* MnKCsF2Cl4 (I-4m2, tetragonal): HSE (remark: doubtful: the cell and its end members may not have kept one structure) ΔH_mix relative to Cs2MnF2Cl4 (I4/mmm) and K2MnF2Cl4 (I4/mmm) 11.02 meV/atom